When an O atom (bonded to 1 In, 1 Ga and 1 Zn at 1.81 to 2.17 Å) in amorphous InGaZnO4 (cooled at 3 K/ps) (defect-free, quenched sample 4) is calculated with r²SCAN (remark: such values missed their lab check; a learned potential made the glass), the quadrupole coupling C_Q of ¹⁷O is 5.70 MHz and the field-gradient asymmetry η is 0.46.